LDA run on CeFe2Si2 (space group No. 139), (101) surface plane, 3.6 Å film (remark: doubtful) finished: surface energy = 2.4 J/m²
GGA-PBE run on H4FeO2Cl2 (space group C2/m) finished: largest spin moment on one atom = 3.566 μB
BLYP run on C2SiZr (space group No. 156), Sc replacing Zr (site 1 of 2), 1 in 8 (remark: doubtful: it includes the strain energy of another functional's geometry) finished: substitution energy = 0.7 eV
GGA-PBE run on BaGeScSi (space group No. 38), (010) surface plane, 4.3 Å film finished: work function = 3.1 eV